Calculations on Si2CGe (space group #160) with PBEsol+D3(BJ) yield a DOS near E_F (about ±0.2 eV) of 0.162 states/eV per atom.

With LDA (VWN), we obtain for MgZnAl (space group #216) a DOS near E_F (about ±0.2 eV) of 0.346 states/eV per atom and a mean carrier speed at the Fermi energy of 9.977 10⁵ m/s.

Calculations on In3BAs3Sb (space group #25) with HSE yield a DOS near E_F (about ±0.2 eV) of 0.018 states/eV per atom, a G_VRH of 28.47 GPa, a Young's modulus (Voigt–Reuss–Hill average) of 73.82 GPa, a ν_H of 0.296, an estimated Vickers hardness (empirical correlation) of 4.299 GPa and a polycrystalline longitudinal sound velocity of 4.148 km s⁻¹.

With GGA-PBEsol, we obtain for Cu4ZnSn (space group F-43m) a DOS near E_F (about ±0.2 eV) of 0.213 states/eV per atom, a ħω_p (directional average) of 5.785 eV and a (ρλ)_avg over directions of 14.08 10⁻¹⁶ Ω m².

With HSE, we obtain for CdAgBi (space group #186) a DOS near E_F (about ±0.2 eV) of 0.309 states/eV per atom.

Calculations on BaGa2Al4 (space group #65) with r²SCAN+SOC yield a DOS near E_F (about ±0.2 eV) of 0.279 states/eV per atom.

With WC, we obtain for W2GaC (space group R3m) (+2.4% biaxial strain in the (0001) plane) a DOS near E_F (about ±0.2 eV) of 0.588 states/eV per atom and a mean carrier speed at the Fermi energy of 4.932 10⁵ m/s.

Calculations on B19 WIr (+1.6% (001) biaxial strain, out-of-plane dimension fixed) with TM yield a DOS near E_F (about ±0.2 eV) of 0.623 states/eV per atom, a mean carrier speed at the Fermi energy of 5.642 10⁵ m/s, a total energy per atom referenced to zero strain of 20.02 meV per atom and an average of the two in-plane principal stresses (tension taken as positive) of 13.25 GPa.

Calculations on L12 TiPd3 with r²SCAN yield a DOS near E_F (about ±0.2 eV) of 0.509 states/eV per atom and a mean carrier speed at the Fermi energy of 2.244 10⁵ m/s.

Calculations on Au3Ag4 (space group #71) with SOGGA yield a DOS near E_F (about ±0.2 eV) of 0.238 states/eV per atom.

With r²SCAN+rVV10, we obtain for VAu (space group #129) a DOS near E_F (about ±0.2 eV) of 0.596 states/eV per atom, a mean carrier speed at the Fermi energy of 3.929 10⁵ m/s, a spin polarization P close to the Fermi level of 28.03 % and a largest local spin magnetic moment μ_spin of 0.828 Bohr magnetons.

Calculations on TiAuZnAl (space group #47) with GGA-PBEsol yield a DOS near E_F (about ±0.2 eV) of 0.549 states/eV per atom and a mean carrier speed at the Fermi energy of 4.471 10⁵ m/s.

With N12, we obtain for YRhNiB2C (space group I-4m2) a DOS near E_F (about ±0.2 eV) of 0.234 states/eV per atom.

Calculations on Ta4W2Mo3 (space group P-3m1) with GGA-PBEsol yield a DOS near E_F (about ±0.2 eV) of 0.566 states/eV per atom, a G_VRH of 106.3 GPa, a Young's modulus (Voigt–Reuss–Hill average) of 280.3 GPa, a C11 of 391.3 GPa, a C12 of 189.3 GPa and a C13 of 193.8 GPa.

Calculations on NiZn8 (space group #139) (in the NiAg8 lattice) with r²SCAN yield a DOS near E_F (about ±0.2 eV) of 0.409 states/eV per atom.

With HSEsol, we obtain for Ni2AgCuIn2 (space group #156) (-3% (11-20) biaxial strain, out-of-plane dimension fixed) a DOS near E_F (about ±0.2 eV) of 0.310 states/eV per atom, a total energy per atom referenced to zero strain of 27.27 meV per atom and an average of the two in-plane principal stresses (tension taken as positive) of -10.84 GPa.